Calculated properties

1. NbW3Se7Te (P3m1, trigonal): rVV10 elastic stiffness constant C33 57.90 GPa, elastic stiffness constant C44 13.21 GPa, Poisson's ratio (Voigt–Reuss–Hill average) 0.245
2. Ti3Ge (Pm-3m): optPBE-vdW K0 122 GPa